Simulation summary

Calculations on orthorhombic AlAgTlF5 in Imm2, No. 44 with r2SCAN+rVV10 (remark: doubtful: the cell and its end members may not have kept one structure) yield a ΔE_mix vs. I4mm Tl2AlF5 and I4mm Ag2AlF5 of 24.36 meV per atom.